Simulation summary

A freestanding sheet of YbOBr in P4/nmm, tetragonal (2 layers) was studied in HSE06+D3(BJ) (remark: 4f levels left out), where its ionization energy equals 8.04 eV. LaBrI₂(110) in P2₁/m, monoclinic (11.6 Å film) was studied in DFT (PBEsol), where its ionization energy equals 6.34 eV.